Computed values

formula; case; theory; remark; result
splitting of surface-bound CH₃CH(CH₃)OH into surface-bound CH₃CH(CH₂)OH and H on the iridium (111) surface already carrying 1.9 ethylcyclopentadienyl ligands per square nanometer; slab area 1.61 × 10⁻¹⁴ cm² per cell; harmonic transition-state theory on RPBE//rev-vdW-DF2; may be too fast, as any rise to the separated fragments isn't counted; "log10(kf/s⁻¹) at 200 °C -1.6; log10(kf/s⁻¹) at 300 °C 0.7; log10(kf/s⁻¹) at 400 °C 2.4"
the reaction ZnI* → Zn* + I* on Mo(110); -; harmonic transition-state theory on rev-vdW-DF2; "this method missed its lab check on barriers; a bond is so stretched that an adsorbate may be little more than its pieces"; "log10(kf/s⁻¹) at 200 °C 12.1; log10(kf/s⁻¹) at 300 °C 12.2; log10(kf/s⁻¹) at 400 °C 12.2"
the reaction CFO* → CF* + O* on Rh(100); -; harmonic transition-state theory on optB88-vdW//rev-vdW-DF2; the same calculation in rev-vdW-DF2 missed its lab check on barriers; "log10(kf/s⁻¹) at 200 °C 2.0; log10(kf/s⁻¹) at 300 °C 3.9; log10(kf/s⁻¹) at 400 °C 5.3; log10 of the reverse reaction rate per site in s⁻¹ at unit coverages and 300 °C 2.7"
decomposition of adsorbed HCOOH to adsorbed HCO and adsorbed OH on Ru(101̄5) with 8.9 preadsorbed O atoms per nm²; slab area 1.35 × 10⁻¹⁴ cm² per cell; harmonic transition-state theory on RPBE//rev-vdW-DF2; "the barrier may be too high, as the path starts above the reactants' lowest state; the layer rearranges into a higher form than its reference, and a lower one may exist; the search may have missed a lower arrangement of the layer"; "log10(kf/s⁻¹) at 200 °C -3.9; log10(kf/s⁻¹) at 300 °C -1.0; log10(kf/s⁻¹) at 400 °C 1.1"